crystal	system	functional	remark	result
H_i near the Al2O3/Al0.25Ga0.75N(0001) interface	5.0 Å into the Al0.25Ga0.75N from interface 2, the N face, (000-1), of Al0.25Ga0.75N against Al2O3, bonded to 1 N at charge +1, bonded to 2 Al + 1 Ga at charge -1	HISS	one site in one model; one charge is only metastable; the same calculation in HSE06 missed its lab check	+1/0 CTL relative to the Al0.25Ga0.75N VBM 5.13 eV
V_Ga near the interface of Si3N4 on the polar faces of Al0.25Ga0.75N	3.9 Å into the Al0.25Ga0.75N from interface 2, the N face, (000-1), of Al0.25Ga0.75N against Si3N4, at a site bonded to 4 N	TASK	one site in one model; the defect moves or rebonds away from this site; the same calculation in HSE06 missed its lab check	+3/+1 CTL relative to the Al0.25Ga0.75N VBM 0.23 eV